First-principles data

An Au-on-Hf substitution (Au(Hf)) in baddeleyite-type HfO2 (spin-polarized, total moment 0 μB at charge state -3 and 1 μB at charge state -4) was studied in r2SCAN (remark: it has rearranged away from the named sites; one charge is never the lowest (negative U); from an extrapolated curve; such barriers missed their lab check, and real ones can be far lower), where its Marcus electron-capture barrier, q = -3 equals 0.40 eV.